{"formula": "melt-quenched amorphous Ge-As-Te-S (28 at.% As, 26 at.% Te and 10 at.% S, balance Ge)", "xc": "r²SCAN+rVV10", "remark": "a learned potential made the glass", "harmonic heat capacity (100 K) [J/(g K)]": 0.207, "harmonic heat capacity (150 K) [J/(g K)]": 0.247, "harmonic heat capacity (200 K) [J/(g K)]": 0.267, "harmonic heat capacity (250 K) [J/(g K)]": 0.277, "harmonic heat capacity (300 K) [J/(g K)]": 0.283, "harmonic heat capacity (400 K) [J/(g K)]": 0.290}
{"formula": "melt-quenched amorphous Al43.2Mg2.8O27N27", "xc": "r²SCAN+rVV10", "remark": "a learned potential made the glass", "harmonic heat capacity (100 K) [J/(g K)]": 0.201, "harmonic heat capacity (150 K) [J/(g K)]": 0.375, "harmonic heat capacity (200 K) [J/(g K)]": 0.534, "harmonic heat capacity (250 K) [J/(g K)]": 0.667, "harmonic heat capacity (300 K) [J/(g K)]": 0.774, "harmonic heat capacity (400 K) [J/(g K)]": 0.921}
{"formula": "amorphous Si77Y23 oxynitride with 37% N", "xc": "a learned potential", "density [g/cm³]": 3.283, "number density [atoms/nm³]": 77.202, "mean coordination of the cations": 4.551}
{"formula": "melt-quenched amorphous As-Se-Te (37 at.% Se and 25 at.% Te, balance As)", "xc": "r²SCAN with HSE06's shift", "remark": "a learned potential made the glass", "refractive index at 1550 nm": 3.415}
{"formula": "amorphous Ge29Sb28S43", "xc": "r²SCAN+rVV10", "remark": "a learned potential made the glass", "density [g/cm³]": 4.335, "Young's modulus [GPa]": 31.243, "mean coordination": 2.910, "mean bond length [Å]": 2.490, "formation energy [eV/atom]": -0.116}
{"formula": "melt-quenched amorphous Al20.8Hf20.8O29.2N29.2", "xc": "r²SCAN+rVV10", "remark": "a learned potential made the glass; this method failed its lab check; its conductivities tend to be low", "Allen-Feldman thermal conductivity (600 K) [W/(m K)]": 0.925}
{"formula": "melt-quenched amorphous IGZO (In:Ga:Zn = 53:27:20)", "xc": "r²SCAN with HSE06's shift", "remark": "a learned potential made the glass", "refractive index at 633 nm": 2.070}
{"formula": "melt-quenched amorphous germanium lead oxide (Ge0.5Pb0.5O1.5)", "xc": "r²SCAN+rVV10", "remark": "a learned potential made the glass; this method failed its lab check; its conductivities tend to be low", "Allen-Feldman thermal conductivity (600 K) [W/(m K)]": 0.444}
{"formula": "melt-quenched amorphous boron potassium silicon oxide (B0.66K0.18Si0.16O1.4)", "xc": "r²SCAN+rVV10", "remark": "a learned potential made the glass", "longitudinal speed of sound [km/s]": 3.99, "transverse speed of sound [km/s]": 2.34}
{"formula": "amorphous SrTiO3", "case": "F on O's site, mean over sites", "xc": "HSE06", "remark": "this method failed its lab check; a learned potential made the glass", "transition level above valence band (+1/0) [eV]": 3.96, "transition level below conduction band (+1/0) [eV]": 0.85}
{"formula": "melt-quenched amorphous Al2TiO5", "xc": "r²SCAN+rVV10", "remark": "a learned potential made the glass; this method failed its lab check; its conductivities tend to be low", "Allen-Feldman thermal conductivity (600 K) [W/(m K)]": 1.70}
{"formula": "melt-quenched amorphous InGaZnO4", "case": "Au-on-In substitution (Au_{In}), site-averaged", "xc": "HSE06", "remark": "this method missed its lab check; a learned potential made the glass; only 2 of 6 sites gave a value", "vertical level above valence band (charge 0 to +1) [eV]": -0.06, "vertical level below conduction band (charge 0 to +1) [eV]": 2.76, "vertical level above valence band (charge 0 to -1) [eV]": 3.48, "vertical level below conduction band (charge 0 to -1) [eV]": -0.92}
{"formula": "amorphous La74Al15Zr6Hf5 oxide", "xc": "r²SCAN+rVV10", "remark": "a learned potential made the glass", "Cahill-Pohl minimum thermal conductivity at 300 K [W/(m K)]": 0.75, "Cahill-Pohl minimum thermal conductivity at high temperature [W/(m K)]": 0.82, "longitudinal speed of sound [km/s]": 4.63, "transverse speed of sound [km/s]": 2.29}
{"formula": "melt-quenched amorphous Ge-Te-Se-Si (29 at.% Te, 14 at.% Se and 8 at.% Si, balance Ge)", "xc": "r²SCAN+rVV10", "remark": "a learned potential made the glass; this method failed its lab check; its conductivities tend to be low", "Allen-Feldman thermal conductivity (600 K) [W/(m K)]": 0.185}
{"formula": "a-Co-B-Zr (30 at.% B and 11 at.% Zr, balance Co)", "xc": "r2SCAN", "remark": "a learned potential made the glass", "harmonic heat capacity (100 K) [J/(g K)]": 0.209, "harmonic heat capacity (150 K) [J/(g K)]": 0.301, "harmonic heat capacity (200 K) [J/(g K)]": 0.361, "harmonic heat capacity (250 K) [J/(g K)]": 0.402, "harmonic heat capacity (300 K) [J/(g K)]": 0.430, "harmonic heat capacity (400 K) [J/(g K)]": 0.463}
{"formula": "melt-quenched amorphous silicon lanthanum oxide (Si0.72La0.28O1.86)", "xc": "r²SCAN+rVV10", "remark": "a learned potential made the glass", "density [g/cm³]": 3.576, "Young's modulus [GPa]": 66.174, "mean coordination of the cations": 4.770, "mean bond length [Å]": 1.968, "formation energy [eV/atom]": -3.208}
{"formula": "melt-quenched amorphous Al23.6Si18.5O29N29", "xc": "r²SCAN+rVV10", "remark": "a learned potential made the glass", "harmonic heat capacity (100 K) [J/(g K)]": 0.199, "harmonic heat capacity (150 K) [J/(g K)]": 0.363, "harmonic heat capacity (200 K) [J/(g K)]": 0.511, "harmonic heat capacity (250 K) [J/(g K)]": 0.637, "harmonic heat capacity (300 K) [J/(g K)]": 0.741, "harmonic heat capacity (400 K) [J/(g K)]": 0.891}
{"formula": "melt-quenched amorphous SiC4.556 (ρ = 2.931 g/cm³)", "xc": "r²SCAN+rVV10", "remark": "a learned potential made the glass", "pressure [GPa]": 5.0}
{"formula": "melt-quenched amorphous HfO2", "case": "S-on-O substitution (S_{O}), site-averaged", "xc": "HSE06", "remark": "this method failed its lab check; a learned potential made the glass; only 3 of 6 sites gave a value", "effective correlation energy U (charge 0) [eV]": 3.31}
{"formula": "a-Fe-B-Zr (15 at.% B and 7 at.% Zr, balance Fe)", "xc": "r2SCAN", "remark": "a learned potential made the glass", "density [g/cm³]": 7.34}
{"formula": "melt-quenched amorphous zinc gallium germanium oxide (Zn0.65Ga0.2Ge0.15O1.25)", "xc": "r²SCAN+rVV10", "remark": "a learned potential made the glass", "harmonic heat capacity (500 K) [J/(g K)]": 0.577, "harmonic heat capacity (600 K) [J/(g K)]": 0.595}
{"formula": "melt-quenched amorphous (Hf0.76Zr0.11Si0.07Ti0.06)O2", "xc": "r2SCAN", "remark": "a learned potential made the glass", "static dielectric constant": 18.574}
{"formula": "melt-quenched amorphous LaAlO3", "case": "Ge-on-Al substitution (Ge_{Al}), site-averaged", "xc": "HSE06", "remark": "this method failed its lab check; a learned potential made the glass", "transition level above valence band (+1/0) [eV]": 4.43, "transition level below conduction band (+1/0) [eV]": 0.84, "transition level above valence band (0/-1) [eV]": 2.78, "transition level below conduction band (0/-1) [eV]": 2.49, "transition level above valence band (+1/-1) [eV]": 3.61, "transition level below conduction band (+1/-1) [eV]": 1.66}
{"formula": "a-Fe-B-Nb (13 at.% B and 10 at.% Nb, balance Fe)", "xc": "r2SCAN", "remark": "a learned potential made the glass", "density [g/cm³]": 7.63}